At the PBEsol on r2SCAN geometries level, the recoil ejection of SiF from the surface of Si(111), with one Cl on each top Si atom, then modified (Cl replaced by F: 2.6 per nm²) (kick along the outward normal to the group SiF as a whole, which has 3 Si-Si bonds to the surface and whose Si lies 2.06 Å below the highest atom, 1.15 nm² cell at 0 K) (remark: the same calculation in r2SCAN missed its lab check on differences between elements' cohesive energies) shows an energy required to fully detach neutral SiF without re-optimisation of either fragment of 5.97 eV.
According to PBEsol on r2SCAN geometries, the recoil ejection of Al from the surface of O-modified Al(111) (4.8 O nm⁻² added to the bare surface) (outward normal recoil of Al (8 Al-Al, 2 Al-O surface bonds, depth 0.70 Å below the top atom), cell area 0.83 nm², 0 K) (remark: the same calculation in r2SCAN missed its lab check on differences between elements' cohesive energies) has an energy cost of removing a neutral aluminum atom with all atomic positions fixed of 6.24 eV.